Relaxed structures from a DFT study of interstitial H at the Sb core of the 90° Shockley partial in GaSb (F-43m)

They can include metastable forms and reference structures, such as a clean host or a free molecule. Learned potentials proposed many of the starting structures, and made any amorphous part.

The defect in the dipole's cell (Ga288HSb288, charge -1), relaxed in r2SCAN:
577
Lattice="21.2393 -21.3152 0.0118 23.7565 21.3152 -0.032 0 0 17.3492" pbc="T T T"
Sb 22.121 -18.209 0.011
Ga 24.595 -17.311 0.008
Sb 24.489 -14.654 0.005
Sb 16.975 -14.644 0.007
Ga 19.481 -13.754 0.009
Sb 11.885 -11.099 0.011
Sb 19.444 -11.091 0.006
Ga 21.953 -10.21 0.003
Sb 21.983 -7.55 0.004
Ga 24.49 -6.661 -0.001
Ga 31.921 -6.702 0.014
Ga 9.305 -6.62 0.013
Sb 31.972 -4.054 0.015
Sb 39.219 -4.12 -0.012
Sb 9.213 -3.955 0.015
Sb 24.606 -4.002 -0.001
Ga 4.148 -3.102 0.014
Ga 19.653 -3.111 -0.002
Ga 27.115 -3.106 -0.009
Sb 20.005 -0.464 -0.002
Ga 1.229 0.448 0.034
Sb 22.836 3.1 -0.002
Sb 38.382 3.058 0.045
Sb 15.513 3.232 -0.005
Ga 25.356 4.008 -0.002
Ga 40.865 4.011 0.004
Ga 17.99 4.053 -0.002
Sb 18.065 6.686 0.002
Sb 25.503 6.664 -0.008
Sb 33.096 6.675 -0.01
Ga 28.034 7.537 -0.02
Ga 35.647 7.517 -0.012
Ga 20.551 7.56 -0.007
Sb 20.576 10.206 -0.001
Sb 28.065 10.205 -0.008
Ga 15.609 11.044 0.023
Ga 23.063 11.104 -0.012
Ga 30.576 11.113 0.013
Sb 23.025 13.76 -0.012
Sb 30.552 13.779 -0.004
Ga 18.06 14.559 -0.013
Ga 25.517 14.653 -0.016
Sb 25.41 17.311 -0.021
Ga 20.409 18.177 -0.015
Sb 3.772 -0.447 0.097
Ga 8.6 0.428 0.074
Sb 15.584 13.679 0.067
Ga 34.475 -3.269 0.2
Ga 14.947 0.672 0.338
Sb 34.992 -0.7 0.731
Ga 12.658 0.66 1.335
Sb 37.636 -0.671 1.925
Sb 13.227 -3.863 1.998
Sb 11.875 3.151 2.019
Sb 28.19 -14.624 2.149
Sb 30.627 -11.101 2.141
Ga 13.174 -6.553 2.09
Ga 15.856 -3.049 2.139
Sb 31.135 -0.497 2.12
Sb 23.724 -0.448 2.148
Ga 26.274 0.456 2.092
Ga 42.518 0.467 2.145
Sb 26.625 3.103 2.149
Sb 34.17 3.09 2.099
Ga 7.03 4.053 2.118
Ga 14.284 4.145 2.129
Sb 36.884 6.537 2.149
Sb 29.298 6.635 2.15
Ga 9.417 7.588 2.092
Ga 24.124 18.191 2.147
Sb 18.404 -18.196 2.189
Ga 20.888 -17.295 2.186
Sb 20.753 -14.643 2.174
Ga 15.646 -13.809 2.174
Ga 23.245 -13.757 2.17
Sb 15.649 -11.116 2.165
Sb 23.203 -11.102 2.167
Ga 33.126 -10.288 2.157
Ga 10.625 -10.17 2.186
Ga 18.171 -10.214 2.176
Ga 25.692 -10.204 2.168
Sb 33.115 -7.663 2.164
Sb 25.718 -7.552 2.166
Sb 10.635 -7.469 2.174
Sb 18.211 -7.54 2.183
Ga 20.739 -6.662 2.175
Ga 28.212 -6.671 2.158
Sb 5.454 -3.963 2.194
Sb 20.864 -3.999 2.181
Sb 28.309 -4.015 2.158
Ga 38.008 -3.284 2.171
Ga 23.391 -3.098 2.165
Ga 30.805 -3.149 2.186
Ga 7.964 -3.021 2.227
Sb 16.41 -0.434 2.24
Ga 18.901 0.443 2.2
Ga 5.084 0.456 2.247
Sb 4.595 3.1 2.167
Sb 19.138 3.099 2.171
Ga 36.836 3.807 2.167
Ga 21.633 3.997 2.17
Ga 29.199 3.959 2.172
Sb 21.764 6.652 2.163
Sb 14.351 6.755 2.165
Ga 31.847 7.495 2.204
Ga 16.846 7.56 2.172
Ga 24.265 7.558 2.16
Sb 16.854 10.192 2.188
Sb 24.305 10.218 2.161
Sb 31.868 10.196 2.17
Ga 19.333 11.08 2.169
Ga 26.812 11.11 2.158
Sb 19.294 13.724 2.172
Sb 26.789 13.775 2.157
Ga 21.766 14.632 2.159
Ga 29.293 14.689 2.166
Sb 21.656 17.284 2.152
Sb 23.778 20.849 2.16
Ga 35.592 -6.823 2.28
Sb 35.564 -4.196 2.387
Sb 7.676 -0.358 2.412
Ga 33.566 0.535 2.608
Sb 12.667 -0.382 3.867
Ga 12.078 -2.977 4.222
Sb 41.225 -0.467 4.247
Ga 29.88 0.45 4.229
Ga 38.648 0.452 4.206
Ga 10.671 4.106 4.217
Sb 10.656 6.734 4.246
Sb 16.967 -14.658 4.337
Sb 24.483 -14.656 4.34
Ga 19.477 -13.767 4.34
Ga 26.96 -13.767 4.333
Sb 11.883 -11.116 4.347
Sb 19.446 -11.105 4.337
Sb 26.909 -11.122 4.332
Ga 29.39 -10.251 4.316
Ga 14.392 -10.165 4.323
Ga 21.954 -10.219 4.336
Sb 21.99 -7.56 4.335
Sb 29.384 -7.619 4.327
Sb 14.41 -7.47 4.298
Ga 31.885 -6.845 4.332
Ga 24.492 -6.659 4.332
Ga 16.956 -6.612 4.349
Sb 31.887 -4.229 4.33
Sb 24.612 -4.003 4.328
Ga 4.114 -3.113 4.349
Ga 19.619 -3.089 4.346
Ga 27.117 -3.107 4.323
Sb 27.39 -0.454 4.297
Ga 1.25 0.458 4.329
Sb 15.43 3.097 4.273
Sb 22.861 3.1 4.33
Sb 38.301 3.094 4.302
Sb 8.206 3.226 4.32
Ga 17.914 3.982 4.332
Ga 25.388 4.001 4.321
Ga 40.827 3.995 4.303
Sb 18.035 6.635 4.338
Sb 25.518 6.666 4.321
Ga 20.525 7.527 4.33
Ga 35.629 7.496 4.32
Ga 13.128 7.599 4.332
Ga 28.046 7.554 4.317
Sb 13.119 10.221 4.338
Sb 20.562 10.178 4.332
Sb 28.091 10.229 4.321
Ga 23.047 11.089 4.33
Ga 30.615 11.142 4.328
Sb 23.013 13.745 4.328
Sb 30.621 13.833 4.322
Ga 18.056 14.591 4.348
Ga 25.503 14.638 4.322
Sb 25.388 17.294 4.317
Ga 20.41 18.198 4.315
Sb 22.134 -18.204 4.353
Ga 24.608 -17.305 4.351
Ga 9.389 -6.502 4.352
Sb 39.22 -4.079 4.367
Sb 17.045 -3.939 4.359
Sb 9.413 -3.791 4.355
Sb 3.758 -0.456 4.35
Sb 19.987 -0.443 4.42
Ga 15.15 0.425 4.388
Ga 22.537 0.45 4.357
Sb 30.456 3.061 4.35
Ga 33.114 3.861 4.402
Sb 33.097 6.572 4.397
Ga 15.62 11.031 4.367
Sb 15.604 13.657 4.414
Ga 34.291 -3.268 4.543
Ga 8.79 0.66 4.686
Sb 33.799 -0.672 5.057
Ga 11.071 0.649 5.689
Sb 31.151 -0.664 6.26
Sb 37.664 -0.506 6.44
Ga 42.489 0.454 6.42
Sb 11.815 3.139 6.366
Ga 9.429 7.575 6.436
Sb 18.352 -18.207 6.512
Ga 20.851 -17.312 6.514
Sb 20.739 -14.655 6.513
Sb 28.19 -14.613 6.517
Ga 15.697 -13.753 6.505
Ga 23.235 -13.771 6.511
Sb 15.673 -11.079 6.489
Sb 23.19 -11.114 6.508
Sb 30.633 -11.103 6.482
Ga 10.625 -10.175 6.516
Ga 18.193 -10.202 6.504
Ga 25.68 -10.221 6.498
Ga 33.119 -10.25 6.518
Sb 25.699 -7.572 6.503
Sb 33.111 -7.624 6.529
Sb 10.634 -7.477 6.517
Sb 18.23 -7.539 6.499
Ga 20.754 -6.661 6.502
Ga 28.192 -6.708 6.498
Ga 13.169 -6.557 6.488
Sb 28.257 -4.066 6.5
Sb 5.429 -4.002 6.504
Sb 20.88 -4.003 6.498
Sb 13.216 -3.865 6.477
Ga 30.747 -3.265 6.478
Ga 37.962 -3.168 6.511
Ga 7.924 -3.05 6.502
Ga 23.407 -3.102 6.499
Sb 23.756 -0.455 6.511
Ga 26.266 0.476 6.489
Sb 4.602 3.114 6.507
Sb 19.117 3.088 6.502
Sb 26.62 3.118 6.496
Ga 14.299 4.002 6.458
Ga 21.627 3.983 6.492
Ga 29.18 3.995 6.486
Ga 37.04 3.972 6.526
Ga 7.046 4.068 6.517
Sb 21.758 6.643 6.497
Sb 36.946 6.646 6.495
Sb 14.329 6.651 6.479
Sb 29.287 6.662 6.497
Ga 16.816 7.522 6.507
Ga 24.262 7.542 6.491
Ga 31.828 7.536 6.527
Sb 16.843 10.163 6.532
Sb 24.303 10.202 6.493
Sb 31.86 10.221 6.505
Ga 19.326 11.054 6.5
Ga 26.809 11.091 6.49
Sb 19.301 13.699 6.5
Sb 26.778 13.754 6.487
Ga 21.763 14.641 6.494
Ga 29.281 14.655 6.483
Sb 21.657 17.299 6.488
Ga 24.127 18.205 6.485
Sb 23.799 20.867 6.463
Ga 35.594 -6.787 6.583
Ga 15.809 -3.009 6.551
Sb 7.337 -0.435 6.609
Ga 18.671 0.447 6.578
Ga 4.858 0.453 6.555
Sb 34.517 3.058 6.634
Sb 35.559 -4.155 6.657
Sb 16.068 -0.35 6.735
Ga 35.235 0.49 6.955
Sb 11.071 -0.413 8.198
Ga 11.711 -3.006 8.547
Sb 14.445 -7.52 8.635
Sb 27.556 -0.457 8.594
Sb 41.382 -0.469 8.627
Ga 38.899 0.442 8.556
Ga 30.145 0.453 8.553
Sb 30.484 3.093 8.629
Ga 10.685 4.086 8.555
Sb 10.648 6.713 8.603
Ga 13.132 7.554 8.644
Sb 22.124 -18.208 8.68
Ga 24.598 -17.31 8.68
Sb 24.49 -14.653 8.679
Sb 16.972 -14.644 8.68
Ga 19.481 -13.755 8.683
Ga 26.956 -13.719 8.673
Sb 11.882 -11.104 8.689
Sb 19.443 -11.092 8.68
Sb 26.922 -11.077 8.67
Ga 14.404 -10.199 8.664
Ga 21.952 -10.209 8.677
Ga 29.414 -10.207 8.65
Sb 29.43 -7.562 8.667
Sb 21.985 -7.549 8.678
Ga 24.493 -6.657 8.674
Ga 31.922 -6.696 8.689
Ga 9.305 -6.622 8.686
Ga 16.982 -6.65 8.671
Sb 39.207 -4.103 8.656
Sb 9.213 -3.957 8.688
Sb 17.104 -3.988 8.665
Sb 24.613 -3.997 8.674
Sb 31.971 -4.045 8.69
Ga 4.148 -3.099 8.686
Ga 19.654 -3.111 8.671
Ga 27.124 -3.097 8.667
Sb 20.008 -0.464 8.67
Ga 1.23 0.449 8.706
Ga 8.6 0.428 8.748
Ga 22.521 0.452 8.652
Sb 8.269 3.107 8.655
Sb 22.845 3.099 8.663
Sb 38.335 3.063 8.697
Sb 15.51 3.232 8.668
Ga 25.369 4.006 8.658
Ga 40.834 4.009 8.667
Ga 17.987 4.053 8.669
Sb 33.098 6.59 8.683
Sb 18.066 6.685 8.676
Sb 25.502 6.663 8.665
Ga 28.029 7.54 8.67
Ga 35.628 7.513 8.668
Ga 20.551 7.559 8.666
Sb 13.126 10.181 8.654
Sb 20.577 10.205 8.671
Sb 28.065 10.206 8.666
Ga 15.609 11.048 8.697
Ga 23.063 11.105 8.661
Ga 30.581 11.102 8.673
Sb 15.582 13.685 8.741
Sb 23.025 13.761 8.661
Sb 30.554 13.771 8.661
Ga 18.055 14.573 8.659
Ga 25.517 14.653 8.657
Sb 25.411 17.311 8.651
Ga 20.401 18.182 8.658
Sb 3.772 -0.446 8.769
Ga 33.107 3.885 8.785
Ga 34.464 -3.222 8.875
Ga 14.946 0.672 9.012
Sb 34.974 -0.638 9.404
Ga 12.657 0.66 10.009
Sb 37.625 -0.655 10.6
Sb 13.228 -3.862 10.672
Sb 11.876 3.152 10.694
Sb 18.402 -18.195 10.844
Ga 20.887 -17.295 10.85
Sb 20.754 -14.643 10.847
Sb 28.19 -14.623 10.824
Ga 15.652 -13.805 10.85
Ga 23.246 -13.757 10.844
Sb 15.65 -11.113 10.842
Sb 23.203 -11.102 10.841
Sb 30.628 -11.099 10.815
Ga 33.127 -10.286 10.831
Ga 25.692 -10.204 10.842
Sb 33.115 -7.661 10.838
Sb 25.718 -7.552 10.841
Sb 10.636 -7.466 10.849
Ga 20.739 -6.662 10.848
Ga 28.212 -6.671 10.833
Ga 13.175 -6.551 10.764
Sb 28.308 -4.015 10.836
Ga 38.001 -3.271 10.844
Ga 23.391 -3.097 10.838
Ga 15.857 -3.048 10.812
Sb 31.126 -0.495 10.802
Sb 23.724 -0.448 10.82
Ga 26.274 0.456 10.762
Ga 42.517 0.468 10.812
Sb 4.595 3.1 10.84
Sb 19.138 3.099 10.839
Sb 26.618 3.104 10.814
Ga 21.631 3.997 10.832
Ga 29.19 3.96 10.811
Ga 7.03 4.053 10.792
Ga 14.285 4.145 10.804
Sb 36.888 6.549 10.825
Sb 29.3 6.638 10.831
Sb 21.764 6.652 10.835
Sb 14.351 6.755 10.839
Ga 9.417 7.589 10.767
Ga 16.846 7.559 10.845
Ga 24.264 7.558 10.834
Sb 24.305 10.218 10.833
Sb 31.865 10.21 10.838
Ga 19.333 11.08 10.84
Ga 26.812 11.111 10.833
Sb 19.295 13.725 10.838
Sb 26.789 13.775 10.83
Ga 21.766 14.632 10.831
Ga 29.293 14.691 10.83
Sb 21.656 17.285 10.821
Ga 24.124 18.192 10.818
Sb 23.778 20.85 10.829
Ga 10.625 -10.166 10.861
Ga 18.173 -10.213 10.851
Sb 18.212 -7.539 10.857
Ga 35.588 -6.809 10.95
Sb 5.455 -3.962 10.862
Sb 20.864 -3.998 10.854
Ga 30.804 -3.15 10.864
Ga 7.964 -3.02 10.9
Sb 16.41 -0.433 10.913
Ga 18.901 0.443 10.871
Ga 5.084 0.457 10.921
Ga 36.851 3.822 10.851
Ga 31.847 7.515 10.855
Sb 16.855 10.191 10.86
Sb 35.556 -4.179 11.052
Sb 7.676 -0.357 11.085
Sb 34.18 3.137 11.129
Ga 33.547 0.537 11.317
Sb 12.668 -0.381 12.541
Ga 12.08 -2.975 12.896
Sb 41.236 -0.469 12.918
Ga 29.851 0.423 12.908
Ga 38.664 0.449 12.878
Sb 15.432 3.097 12.947
Ga 10.671 4.106 12.892
Sb 10.656 6.734 12.92
Sb 22.13 -18.205 13.021
Ga 24.604 -17.307 13.022
Sb 16.973 -14.656 13.012
Sb 24.482 -14.658 13.014
Ga 19.481 -13.765 13.014
Ga 26.959 -13.769 13.007
Sb 11.889 -11.103 13.025
Sb 19.447 -11.104 13.012
Sb 26.907 -11.124 13.006
Ga 29.389 -10.254 12.991
Ga 14.397 -10.157 13
Ga 21.955 -10.22 13.01
Sb 21.988 -7.561 13.01
Sb 29.383 -7.623 13.001
Sb 14.413 -7.463 12.973
Ga 31.883 -6.85 13.007
Ga 24.489 -6.663 13.007
Ga 16.959 -6.609 13.023
Ga 9.39 -6.497 13.026
Sb 31.885 -4.236 13.006
Sb 39.226 -4.087 13.027
Sb 24.604 -4.009 13.003
Sb 17.046 -3.937 13.033
Sb 9.414 -3.787 13.029
Ga 4.115 -3.116 13.021
Ga 19.619 -3.088 13.019
Ga 27.107 -3.118 13
Sb 3.758 -0.457 13.023
Sb 27.366 -0.469 12.975
Ga 22.533 0.449 13.028
Ga 1.249 0.457 13
Sb 30.35 3.034 13.021
Sb 22.847 3.101 12.996
Sb 38.347 3.093 12.966
Sb 8.205 3.226 12.995
Ga 17.918 3.981 13.004
Ga 25.367 4.005 12.98
Ga 40.859 3.999 12.969
Sb 18.035 6.635 13.011
Sb 25.518 6.668 12.995
Ga 20.525 7.526 13.003
Ga 35.644 7.512 12.996
Ga 13.128 7.598 13.006
Ga 28.049 7.552 13.003
Sb 13.119 10.221 13.012
Sb 20.562 10.178 13.004
Sb 28.09 10.23 12.994
Ga 15.62 11.033 13.038
Ga 23.048 11.088 13.004
Ga 30.605 11.166 12.991
Sb 23.013 13.744 13.001
Sb 30.617 13.849 12.99
Ga 18.059 14.585 13.016
Ga 25.503 14.639 12.996
Sb 25.387 17.294 12.99
Ga 20.415 18.195 12.986
Sb 19.985 -0.442 13.093
Ga 15.152 0.426 13.061
Sb 33.097 6.665 13.063
Sb 15.603 13.659 13.08
Ga 34.29 -3.277 13.22
Ga 8.789 0.66 13.36
Ga 32.861 4.02 13.534
Sb 33.807 -0.688 13.747
Ga 11.071 0.649 14.364
Sb 31.149 -0.67 14.933
Sb 11.817 3.139 15.041
Sb 37.72 -0.551 15.112
Ga 42.496 0.452 15.095
Ga 14.301 4.002 15.132
Ga 9.428 7.573 15.11
Sb 23.804 20.866 15.137
Sb 18.362 -18.208 15.188
Ga 20.857 -17.313 15.189
Sb 20.74 -14.655 15.188
Sb 28.189 -14.614 15.191
Ga 15.698 -13.754 15.18
Ga 23.235 -13.771 15.186
Sb 15.676 -11.079 15.164
Sb 23.19 -11.114 15.183
Sb 30.632 -11.106 15.157
Ga 33.119 -10.253 15.193
Ga 10.624 -10.162 15.19
Ga 18.194 -10.202 15.179
Ga 25.68 -10.222 15.173
Sb 25.698 -7.573 15.177
Sb 33.112 -7.628 15.203
Sb 10.637 -7.467 15.192
Sb 18.23 -7.539 15.174
Ga 20.753 -6.662 15.177
Ga 28.192 -6.712 15.173
Ga 13.172 -6.551 15.163
Sb 28.256 -4.07 15.176
Sb 5.428 -4.001 15.18
Sb 20.875 -4.004 15.173
Sb 13.217 -3.861 15.152
Ga 30.748 -3.27 15.153
Ga 37.986 -3.203 15.186
Ga 23.4 -3.105 15.174
Ga 7.924 -3.049 15.178
Ga 15.811 -3.007 15.226
Sb 23.743 -0.459 15.186
Ga 4.856 0.451 15.23
Ga 26.247 0.473 15.165
Sb 4.596 3.113 15.182
Sb 19.118 3.089 15.178
Sb 26.556 3.118 15.167
Ga 21.628 3.984 15.168
Ga 29.095 3.98 15.156
Ga 37.143 3.957 15.207
Ga 7.042 4.066 15.191
H 32.218 4.432 15.176
Sb 21.757 6.644 15.172
Sb 36.955 6.632 15.167
Sb 14.329 6.651 15.154
Sb 29.303 6.653 15.168
Ga 16.816 7.522 15.181
Ga 24.262 7.54 15.165
Ga 31.827 7.62 15.191
Sb 16.843 10.164 15.204
Sb 24.303 10.202 15.168
Sb 31.844 10.282 15.177
Ga 19.328 11.052 15.174
Ga 26.81 11.092 15.165
Sb 19.302 13.696 15.172
Sb 26.776 13.755 15.162
Ga 21.765 14.638 15.168
Ga 29.28 14.656 15.16
Sb 21.659 17.295 15.161
Ga 24.129 18.204 15.159
Ga 35.598 -6.798 15.255
Sb 35.573 -4.169 15.324
Sb 7.335 -0.434 15.283
Ga 18.672 0.448 15.253
Sb 34.702 2.934 15.278
Sb 16.069 -0.348 15.41
Ga 35.306 0.391 15.646
Sb 11.071 -0.412 16.873
Ga 32.849 4.057 16.856
Ga 11.711 -3.005 17.223
Ga 30.121 0.419 17.225
Ga 38.916 0.433 17.237
Ga 10.685 4.085 17.229
Ga 26.955 -13.721 17.348
Sb 26.921 -11.079 17.345
Ga 14.407 -10.195 17.336
Ga 29.413 -10.21 17.325
Sb 29.429 -7.566 17.342
Sb 14.446 -7.517 17.309
Ga 16.984 -6.648 17.346
Sb 17.104 -3.987 17.34
Sb 27.536 -0.469 17.267
Sb 41.396 -0.474 17.306
Ga 22.517 0.452 17.331
Sb 8.268 3.106 17.329
Sb 30.377 3.059 17.293
Sb 10.647 6.712 17.278
Ga 13.132 7.553 17.319
Sb 13.125 10.18 17.329
